Computed values

orthorhombic La₃Y₂Si₅ (Pnma, #62)
functional: r2SCAN
remark: the magnetic order is undecided
net magnetic moment μ: 0.10 μ_B/atom

trigonal Li₃Nb₆O₁₁ (P-3m1, #164)
functional: r2SCAN
remark: the magnetic order is undecided
net magnetic moment μ: 0.15 μ_B/atom